Computed values

Formula; Symmetry; Case; Theory; Energy relative to the unstrained structure [meV atom⁻¹]; Average in-plane stress (σxx + σyy)/2 (tensile > 0) [GPa]
GaPbIO₆; P312; +1% biaxial strain in the (0001) plane; r²SCAN; 2.262; 2.589